Calculated properties

The Pᵢ⁰ defect in InB₄P₅ (#8) (30-atom cell) was studied in HISS, where its density of states within about 0.4 eV of the Fermi level equals 0.045 states/eV per atom.
Within r²SCAN, Rb₂MgSnTe₄ (rubidium magnesium tin telluride) (#121) is found to have a mean electron effective mass of 0.44 electron masses.
Within mBEEF, the S_Se⁰ defect (site 2 of 3) in Hf₃ZrS₅Se₃ (#156) (36-atom cell, from the pure elements) (remark: doubtful: it includes the strain energy of another functional's geometry) is found to have a formation energy of -0.52 eV.
Within optB88-vdW, a (101)-oriented surface of HfNb₂N (hafnium niobium nitride) (#129) (9.3 Å film) (remark: doubtful: it includes the strain energy of another functional's geometry) is found to have a surface energy of 2.49 J/m².
Within r²SCAN+rVV10, Sb substituting for Te (next to 4 Hg) in HgZnTe2 (P3m1) (1 in 16) (remark: doubtful: it includes the strain energy of another functional's geometry) is found to have a substitution energy of 0.79 eV.
The Fe_Co defect in NbCoAl₅ intermetallic (#123) (1 in 4) was studied in MS-B86bl, where its substitution energy equals 0.53 eV.
Within r²SCAN, a (010)-oriented surface of LaZn₂GaGe (lanthanum zinc gallium germanide) (#44) (8.6 Å film) (remark: doubtful) is found to have a density of states within about 0.2 eV of the Fermi level of 0.477 states/eV per atom.
CoNi2 (Immm) was studied in MACE-MPA-0 (machine-learned potential), where its bulk modulus equals 221 GPa.